HSE06 on r2SCAN+rVV10 geometries predicts that layered hexagonal (held flat) AlN with Be on 12.5% of the cation sites and Si on 12.5% of the cation sites (stress-free, one quasi-random Al36Be6Si6N48 cell) (remark: not checked against measurements) has an energy relative to the wurtzite phase of 266.4 meV per formula unit.

LDA on r2SCAN+rVV10 geometries gives a free-standing (111) film of 8 cation layers cut from polar orthorhombic (Pca21) HfO2 (polar axis c, with 1 × (OH⁻ added on the positive face and H⁺ added on the negative face) per 45 Å² cell) (remark: not checked against measurements; sensitive to the arrangement of H) a vacuum level offset ΔE_vac (positive polar face minus negative polar face) of 0.62 eV.

r2SCAN+rVV10 predicts that one N2 molecule in FSG (SiOF) with 7 at.% F (modeled as Si₃₆F₈O₆₈) (at one cell's lowest site, centred 3.11 Å from the nearest atom of the undisturbed glass, closest contact N to F 3.07 Å) (remark: not checked against measurements; the glass is a bond-switching model) has a solution energy E_sol (gas-phase reference, negative = bound) of -0.30 eV and a ZPE correction to E_sol of 0.02 eV.

harmonic transition-state theory on RPBE//rev-vdW-DF2 gives the reaction CH3C(CH)CHC(CH3)CH2O* + O* → CH3C(C)CHC(CH3)CH2O* + OH* on Ru(10-11) a log10 of the forward reaction rate per site in s⁻¹ at unit coverages and 200 °C of 1.3, a log10 of the forward reaction rate per site in s⁻¹ at unit coverages and 300 °C of 3.5, a log10 of the forward reaction rate per site in s⁻¹ at unit coverages and 400 °C of 5.0 and a lg(k_rev/s⁻¹) at 300 °C, site-normalised, unit coverages of 4.6.